DFT results

ZrBeB (space group P63/mmc) by DFT (r2SCAN) => atomic volume 11.7 A^3/atom
Mo2OsB2 (space group Pnnm) by DFT (r2SCAN) => atomic volume 11.1 A^3/atom
BaSr15In16O40 (space group P1) by r2SCANh => atomic volume 15.6 A^3/atom
TaTe5 (space group Cmcm) by r2SCAN+rVV10 => atomic volume 31.5 A^3/atom
Gd24Ga7BO48 (space group Cm) by DFT (r2SCAN) => atomic volume 13.7 A^3/atom
CuCd2GaSe4 (space group I-42m) by r2SCAN+rVV10 => atomic volume 24.8 A^3/atom
Sr4Se3S (space group R-3m) by r2SCAN+rVV10 => atomic volume 29.6 A^3/atom
Mn6Zn2CN (space group P4/mmm) by DFT (r2SCAN) => atomic volume 12.6 A^3/atom